Q: What does r²SCAN give for Sc₄MgRu [P4/mmm]?
A: The resistivity–mean free path product along the worst axis is 208 ×10⁻¹⁶ Ω m².

Q: What does r²SCAN give for Y6Ag2N [P21/c]?
A: The resistivity–mean free path product along the worst axis is 56.6 ×10⁻¹⁶ Ω m².

Q: What does r²SCAN give for SrCa₂Zn [Cmcm]?
A: The resistivity–mean free path product along the worst axis is 30.1 ×10⁻¹⁶ Ω m² and the spin polarization P of the electric current is -19 %.

Task: estimate the r²SCAN+U result for Ca2NiOsO6 [P21/c].
Answer: resistivity–mean free path product along the worst axis 237 ×10⁻¹⁶ Ω m² and spin polarization P of the electric current 100 %

Task: estimate the r²SCAN+rVV10 result for SrPtAuBi₂ [P2₁/m].
Answer: resistivity–mean free path product along the worst axis 51.6 ×10⁻¹⁶ Ω m²

Task: estimate the r²SCAN result for YCuZn₆ [R3̄m].
Answer: resistivity–mean free path product along the worst axis 24.1 ×10⁻¹⁶ Ω m²

Q: What does r²SCAN give for Y₃Ni₂Ge₂ [Immm]?
A: The resistivity–mean free path product along the worst axis is 46.1 ×10⁻¹⁶ Ω m².

Q: What does r²SCAN give for LaNbSn [P4/nmm]?
A: The resistivity–mean free path product along the worst axis is 81.3 ×10⁻¹⁶ Ω m² and the spin polarization P of the electric current is 25 %.

Task: estimate the r²SCAN result for Pt₃Cu₅ [C2/m].
Answer: resistivity–mean free path product along the worst axis 10.7 ×10⁻¹⁶ Ω m²

Task: estimate the r²SCAN result for CrNi2Cu [P4/mmm].
Answer: resistivity–mean free path product along the worst axis 22.3 ×10⁻¹⁶ Ω m²

Task: estimate the r²SCAN result for Y₃CuZn₂ [Cmmm].
Answer: resistivity–mean free path product along the worst axis 14.7 ×10⁻¹⁶ Ω m²

Task: estimate the r²SCAN result for NbMnNi₁₄ [P4/mmm].
Answer: resistivity–mean free path product along the worst axis 17.6 ×10⁻¹⁶ Ω m² and spin polarization P of the electric current 47 %

Q: What does r²SCAN give for ZrPd2Pt [Cmcm]?
A: The resistivity–mean free path product along the worst axis is 40.7 ×10⁻¹⁶ Ω m².

Task: estimate the r²SCAN result for Sr₂Co₂GaC [Immm].
Answer: resistivity–mean free path product along the worst axis 226 ×10⁻¹⁶ Ω m²

Q: What does r²SCAN give for Ca2MgIr2Al [Ibam]?
A: The resistivity–mean free path product along the worst axis is 49.9 ×10⁻¹⁶ Ω m².

Q: What does r²SCAN give for Sc₂NiRh [P4/mmm]?
A: The resistivity–mean free path product along the worst axis is 12.8 ×10⁻¹⁶ Ω m².

Q: What does r²SCAN give for SmNiGa [Pnma]?
A: The resistivity–mean free path product along the worst axis is 21.1 ×10⁻¹⁶ Ω m².

Q: What does r²SCAN give for LaMn₆As₄ [P6̄m2]?
A: The resistivity–mean free path product along the worst axis is 56.4 ×10⁻¹⁶ Ω m² and the spin polarization P of the electric current is 12 %.

Task: estimate the r²SCAN result for Ca₃Cu₆As₅ [Pmmn].
Answer: resistivity–mean free path product along the worst axis 56.8 ×10⁻¹⁶ Ω m²

Task: estimate the r²SCAN result for Ti₂CuSi₂ [C2/m].
Answer: resistivity–mean free path product along the worst axis 20.1 ×10⁻¹⁶ Ω m²

Q: What does r²SCAN give for LaC2 [C2/c]?
A: The resistivity–mean free path product along the worst axis is 28.0 ×10⁻¹⁶ Ω m².

Q: What does r²SCAN give for MnNiPdPt [Pmmm]?
A: The resistivity–mean free path product along the worst axis is 9.81 ×10⁻¹⁶ Ω m² and the spin polarization P of the electric current is 37 %.

Q: What does r²SCAN+rVV10 give for Ta₂WTe₆ [C2/m]?
A: The resistivity–mean free path product along the worst axis is 147 ×10⁻¹⁶ Ω m².

Q: What does r²SCAN give for W₅Cr [Cmmm]?
A: The resistivity–mean free path product along the worst axis is 11.5 ×10⁻¹⁶ Ω m².

Q: What does r²SCAN+rVV10 give for Sb₃Se₄ [C2/m]?
A: The resistivity–mean free path product along the worst axis is 221 ×10⁻¹⁶ Ω m².

Q: What does r²SCAN give for ZrVB₄ [P6/mmm]?
A: The resistivity–mean free path product along the worst axis is 12.0 ×10⁻¹⁶ Ω m².

Task: estimate the r²SCAN result for La₂MgPd₄Zn₃ [P4̄m2].
Answer: resistivity–mean free path product along the worst axis 17.3 ×10⁻¹⁶ Ω m²

Task: estimate the r²SCAN result for Ru7B3 [P63mc].
Answer: resistivity–mean free path product along the worst axis 17.1 ×10⁻¹⁶ Ω m²

Q: What does r²SCAN+rVV10 give for Y₄GeSb₂Te [P2/m]?
A: The resistivity–mean free path product along the worst axis is 76.9 ×10⁻¹⁶ Ω m².

Task: estimate the r²SCAN result for Mn₃Rh₄Ge [I4/mmm].
Answer: resistivity–mean free path product along the worst axis 16.4 ×10⁻¹⁶ Ω m² and spin polarization P of the electric current 29 %

Q: What does r²SCAN give for NiPdP [P4/nmm]?
A: The resistivity–mean free path product along the worst axis is 10.7 ×10⁻¹⁶ Ω m².

Task: estimate the r²SCAN result for TaPd₄Zn₅ [P4/mmm].
Answer: resistivity–mean free path product along the worst axis 14.4 ×10⁻¹⁶ Ω m²